DFT results

* Sr2Ru3O8 (strontium ruthenium oxide) in C2/m: DFT-PBEsol density of states within about 0.4 eV of the Fermi energy 0.698 states/eV per atom, spin polarisation in the vicinity of the Fermi level -10.61 %, maximum spin magnetic moment on a single atom 0.649 Bohr magnetons
* InGa2P3 in C2, neutral In interstitial, 36-atom cell, from the pure elements: DFT-PBEsol defect formation enthalpy ΔH_f 3.64 eV
* intermetallic TiMnIrSn(110) surface in F-43m, 6.5 Å thin film: DFT (r2SCAN) (remark: doubtful) surface energy 1.04 J/m^2
* InAl2P3 in P3m1, neutral Al vacancy (site 2 of 4), 48-atom cell, from the pure elements: DFT-PBEsol defect formation enthalpy ΔH_f 4.78 eV
* MgScCu2 in P63/mmc: DFT (LDA) density of states within about 0.2 eV of the Fermi energy 0.725 states/eV per atom
* intermetallic Ba6NiCu in P-31c, cobalt incorporated on the nickel sublattice, substitution level 1/4: r2SCAN+rVV10 density of states within about 0.4 eV of the Fermi energy 0.926 states/eV per atom
* intermetallic MgZrRhZn in F-43m, tin incorporated on the magnesium sublattice, substitution level 1/8: OFR2 (remark: doubtful: it includes the strain energy of another functional's geometry) substitution energy -0.39 eV
* HfTa3C2 (hafnium tantalum carbide) in P-3m1, sodium incorporated on the hafnium sublattice, with 16.7% sodium: r2SCAN+SOC density of states within about 0.4 eV of the Fermi energy 0.442 states/eV per atom
* Ga7P2As3Sb2 in P1, cadmium incorporated on the gallium sublattice (site 7 of 7), substitution level 1/14: DFT (r2SCAN) computed HOMO-LUMO energy gap ΔE_HL 0.000 eV
* MgPbSnS3 in P3m1, Ge substituting for Sn, 1 in 4: PBE0-1/3+SOC computed widest band gap in the vicinity of the Fermi level 1.495 eV, computed HOMO-LUMO energy gap ΔE_HL 1.495 eV
* intermetallic Sc8Ta in I4/mmm: PET-MAD-S 1.6 (machine-learned potential) ΔE_f 0.13 eV/atom
* intermetallic AuSn2Bi(11-20) surface in R3m, 4.3 Å thin film: DFT (r2SCAN) WF 4.64 eV
* LaAuS2 (lanthanum gold sulfide) in C2/m, (010) surface plane, 11.5 Å thin film: hybrid DFT (HSE06) electron affinity 3.14 eV
* In5GaP4Sb2 in Pm, tin incorporated on the indium sublattice (site 1 of 5), substitution level 1/10: DFT (r2SCAN) unit-cell parameter a 7.478 Å, lattice parameter b 4.303 Å, length of lattice vector c 10.46 Å, doped-site bond distance d_avg, averaged over the 4 nearest neighbours 2.611 Å, relative change in volume per atom 1.201 %
* CaYAsS in R3m: DFT-PBEsol (remark: doubtful: the gap is so narrow that the bands may be inverted) hole effective mass (harmonic mean over directions) 0.348 m₀
* RuTlOCl4, selenium incorporated on the chlorine sublattice in a sheet, substitution level 1/16: DFT-PBEsol density of states within about 0.4 eV of the Fermi energy 0.390 states/eV per atom
* LaAuZn2Ge in I4mm, (100) surface, 8.5 Å film: TM (remark: doubtful: it includes the strain energy of another functional's geometry) surface energy 1.35 J/m^2
* titanium monosilicide (TiSi) in Cmmm, (100) surface plane, 5.4 Å thin film: HSEsol computed E_gap 0.00 eV [measured: bulk TiSi (Pnma): band gap 0 eV (metallic, no gap)]
* CsKS (cesium potassium sulfide) in P4/nmm: DFT (r2SCAN) computed smallest direct gap 2.887 eV
* FeCo5Ni12 in Cmmm, neutral Co vacancy (site 2 of 3), 36-atom cell, from the pure elements: MACE-MPA-0 (machine-learned potential) defect formation enthalpy ΔH_f 1.62 eV
* MoPdSe4 (molybdenum palladium selenide) in P2_1/c: SevenNet-l3i5 (machine-learned potential) (remark: doubtful: the cell and its end members may not have kept one structure) energy of mixing ΔE_mix (reference states: PdSe2 and MoSe2, both in space group Pa-3) -22.46 meV/atom
* intermetallic IrPt7Ni2 in Cm: SOGGA (remark: doubtful: it includes the strain energy of another functional's geometry) ΔE_f 0.01 eV/atom
* HfTi2SiO8 in Imm2, neutral titanium vacancy (site 2 of 2), pure-element reservoirs, 48-atom supercell: DFT-PBEsol (remark: doubtful: the cell's symmetry or starting geometry may have kept it from a lower structure) defect formation enthalpy ΔH_f 13.89 eV
* Sr2ZnO3 (strontium zinc oxide) in C2/c: DFT (r2SCAN) computed widest band gap in the vicinity of the Fermi level 3.140 eV, computed HOMO-LUMO energy gap ΔE_HL 3.140 eV